Simulation summary

Crystal	System	Theory	Si-Sb Wiberg bond order (bond to the leaving group)	Intrinsic atomic orbital charge on the central Si [e]	Intrinsic atomic orbital charge on the leaving Sb [e]
second intermediate in the aqueous cleavage of the Si-Sb bond of SiF3-SbH2 (a cluster model of antimony-doped silicon) by HF2⁻	3 further explicit waters, etchant at 1 mol/L, associative path; at this point: adduct	ωB97M-V/SMD//B3LYP-D4	0.68	1.78	-0.15